LiScSeTe (P3m1)
functional: DD-PBE0
calculated smallest direct gap: 2.174 eV

TlTeS (P1), +2.25% biaxial strain in the (001) plane
functional: DD-r²SCANH
calculated smallest direct gap: 1.675 eV

Ba2AlTaO6 (Fm-3m), +1.5% uniaxial strain along [001], other dimensions held
functional: r²SCAN
calculated smallest direct gap: 4.017 eV

In7PAs6 (R3m, no. 160), +1% uniaxial strain along [11-20]
functional: r²SCAN
remark: doubtful: the gap is so narrow that the bands may be crossed or inverted
calculated smallest direct gap: 0.128 eV

Pb5SnTe6 (C2/m, no. 12), +1.5% biaxial strain in the (100) plane
functional: HSE
calculated smallest direct gap: 0.863 eV

SrCuN (P42/mmc, no. 131)
functional: sX-LDA
calculated smallest direct gap: 0.762 eV

Mg2SeTe (P4/mmm), +1.12% shear strain between [100] and [001]
functional: HSE
calculated smallest direct gap: 1.615 eV
energy relative to the unstrained cell: 0.341 meV/atom
shear stress: 0.418 GPa

AgSc3As2Se2 (P-4m2, no. 115), on the lattice of AgAl3As2Se2
functional: HSE
calculated smallest direct gap: 1.648 eV

MgSiPSb (I212121), on the lattice of MgSiPAs
functional: GW (G0W0@r²SCAN)
calculated smallest direct gap: 1.153 eV

In2AlN3 (P3m1), -3% biaxial strain in the (0001) plane, other dimensions held
functional: HSE
calculated smallest direct gap: 1.437 eV

SrAl2S2Se2 (Cccm)
functional: HSE
calculated smallest direct gap: 4.416 eV

CdInAsS (R3m, no. 160), -1.5% uniaxial strain along [0001]
functional: B3PW91
calculated smallest direct gap: 1.143 eV

Sc5InYN7 (R3m, no. 160)
functional: HISS
calculated smallest direct gap: 2.785 eV

NaGaGeO4 (I-4, no. 82)
functional: DD-r²SCANH
calculated smallest direct gap: 7.376 eV

MgSbTe2Br (C2/m, no. 12), on the lattice of MgSbSe2Br
functional: HSE
calculated smallest direct gap: 1.673 eV

Ag2SiTeO6 (R3)
functional: HSE
calculated smallest direct gap: 2.489 eV